Computed values

Formula; Space group; System; Method; Result
Mn2VGe (manganese vanadium germanide); Fm-3m; -; r2SCAN meta-GGA; ΔEf -0.25 eV per atom
Ti4Sn intermetallic; Imma; (100) surface; r2SCAN meta-GGA; surface energy per unit area 1.70 J/m^2
ZrMn2 intermetallic; P6_3/mmc; (11-20) surface; r2SCAN meta-GGA; surface energy per unit area 1.98 J/m^2
TiTaN (titanium tantalum nitride); P4/nmm; -; r2SCAN meta-GGA; calculated energy gap 0.00 eV